First-principles data

Calculations on the reaction [C6H5N]H* + Ru(EtCp)2 → [C6H5N]Ru(EtCp)* + EtCpH (Ru(EtCp)2 = bis(ethylcyclopentadienyl)ruthenium) at a full inhibitor layer of aniline (bound by aniline → C6H6N* + H*; 1.4 per nm²), less one molecule per cell, on dehydrated a-SiO2 (1.4 free OH nm⁻², strained and exposed Si) (1.45 nm² of surface per supercell) with r2SCAN+rVV10 (remark: one patch of a glass that a learned potential made; the slab has a lower form) yield a transition-state H–C distance (reacting atoms) of 1.40 Å, a transition-state Ru–N distance (reacting atoms) of 2.28 Å, a transition-state N–H distance (reacting atoms) of 1.30 Å, a rTS(Ru–C), shortest of 5 reacting contacts of 2.16 Å and a d(Ru–C)_TS, longest of 5 reacting pairs of 3.01 Å.

Calculations on the reaction O-H* + Ru(EtCp)2 → O-Ru(EtCp)* + EtCpH (Ru(EtCp)2 = bis(ethylcyclopentadienyl)ruthenium) at a full inhibitor layer of bis(dimethylamino)dimethylsilane (bound by SiMe2(NMe2)2 + H* → SiC4H12N* + C2H7N; 1.9 per nm²) on disordered RuO2 layer on Ru(0001), with 3.8 OH per nm² (a model of ruthenium's native oxide) (1.57 nm² of surface per supercell) with r2SCAN+rVV10 (remark: a spectator ligand has slipped on or left its metal; one patch of a glass that a learned potential made) yield a transition-state H–C distance (reacting atoms) of 1.28 Å, a transition-state Ru–O distance (reacting atoms) of 2.03 Å, a transition-state O–H distance (reacting atoms) of 1.47 Å, a rTS(Ru–C), shortest of 5 reacting contacts of 2.15 Å and a d(Ru–C)_TS, longest of 5 reacting pairs of 2.38 Å.